Calculated properties

aqueous [Ga(NH3)5(H2O)]³⁺, octahedral, singlet by ωB97M-V/SMD//B3LYP-D4 with no outer waters => Wiberg bond index between Ga and coordinated ammonia 0.45, Wiberg index of the gallium–water bond 0.32